DFT results

crystal  symmetry  case  theory  result
FeCo2  P-3m1  (11-20) surface, 7.9 Å film  DFT (PBEsol)  mean NN distance 2.367 Å; extent of the slab's atomic coordinates along the surface normal 5.997 Å; shortest interatomic distance 2.327 Å
V3Mo  Fm-3m  (110) surface, 8.5 Å film  r2SCAN meta-GGA  mean NN distance 2.512 Å; extent of the slab's atomic coordinates along the surface normal 6.253 Å; shortest interatomic distance 2.474 Å
Ag2HgGeS3Te  Cm  (010) surface, 12.0 Å film  HSE06 hybrid DFT  mean NN distance 2.385 Å; extent of the slab's atomic coordinates along the surface normal 11.82 Å; shortest interatomic distance 2.159 Å
AlRu2Sc3(101) surface  P4/mmm, #123  12.3 Å film  r2SCAN meta-GGA  mean NN distance 2.680 Å; extent of the slab's atomic coordinates along the surface normal 10.99 Å; shortest interatomic distance 2.554 Å
GePdS3  Cmc21, #36  2D sheet, 3 layers  r²SCAN+rVV10  mean NN distance 2.257 Å
Al3As2GaP2(11-20) surface  P3m1, #156  5.9 Å film  HSE06 hybrid DFT  mean NN distance 2.368 Å; extent of the slab's atomic coordinates along the surface normal 4.460 Å; shortest interatomic distance 2.300 Å
La2Sc  -  (110) film, about 10 Å thick, with Ag for the outermost La  DFT (PBEsol)  mean NN distance 2.905 Å; out-of-plane distance between the outermost atoms 6.763 Å; nearest-neighbour distance from a substitution site to the rest of the slab 2.712 Å
CaIrO3  -  (001) film, about 10 Å thick, with Se for the outermost O  DFT (PBEsol)  mean NN distance 2.063 Å; out-of-plane distance between the outermost atoms 11.87 Å; nearest-neighbour distance from a substitution site to the rest of the slab 2.279 Å